Y3Sc3IrGe2 in Amm2 | r2SCAN | 44 component of the elastic stiffness tensor in Voigt notation 47.0 GPa | 55 component of the elastic stiffness tensor in Voigt notation 66.3 GPa | 66 component of the elastic stiffness tensor in Voigt notation 66.3 GPa
monoclinic Hf3Ni2Rh2As4 (hafnium nickel rhodium arsenide) in No. 6 | r2SCAN | 44 component of the elastic stiffness tensor in Voigt notation 74.2 GPa | 55 component of the elastic stiffness tensor in Voigt notation 61.7 GPa | 66 component of the elastic stiffness tensor in Voigt notation 73.5 GPa | 15 component of the elastic stiffness tensor in Voigt notation -13.2 GPa | 25 component of the elastic stiffness tensor in Voigt notation -1.6 GPa | 35 component of the elastic stiffness tensor in Voigt notation -15.8 GPa
monoclinic Sc4SnBiTe2 (scandium tin bismuth telluride) in No. 10 | r2SCAN+rVV10 | 11 component of the elastic stiffness tensor in Voigt notation 116 GPa | 12 component of the elastic stiffness tensor in Voigt notation 36.5 GPa | 13 component of the elastic stiffness tensor in Voigt notation 46.8 GPa | 22 component of the elastic stiffness tensor in Voigt notation 116 GPa | 23 component of the elastic stiffness tensor in Voigt notation 47.3 GPa | 33 component of the elastic stiffness tensor in Voigt notation 103 GPa
orthorhombic Y3Mg2AgAu3 intermetallic in No. 38 | r2SCAN | 44 component of the elastic stiffness tensor in Voigt notation 27.9 GPa | 55 component of the elastic stiffness tensor in Voigt notation 35.0 GPa | 66 component of the elastic stiffness tensor in Voigt notation 34.6 GPa